Simulation summary

Compound  Space group  System  Theory  Remark  Eigenvalue of A(¹H) closest to zero [MHz]  Middle principal ¹H HFC value by magnitude [MHz]  Largest-magnitude principal value of the ¹H hyperfine tensor [MHz]
theta-Al2O3  C2/m  vacancy of O next to interstitial H, charge 0, spin 1/2, on the O site with 3 Al at a mean 1.79 Å, about Cs symmetry, nucleus: H with 3 Al at 1.72 to 1.93 Å, part of the defect, 1.91 Å from the atom with the most spin  HSE06  this charge is never the stable one  122  123  178